Crystal  Space group  System  Functional  Calculated smallest direct gap [eV]
Al$_3$Ga$_2$P$_2$As$_3$(0 1 0) surface  Cm  thickness t = 5.9 Å  DFT-LDA  0.608
InGaSe2  R3m  -  PBE0@PBE  1.559
Zn2PI  P3m1  (11-20) surface, 6.1 Å film  HSE06@PBE  3.003
GaAlB2N4  P3m1  (11-20) surface, 5.7 Å film  PBE0@PBE  4.052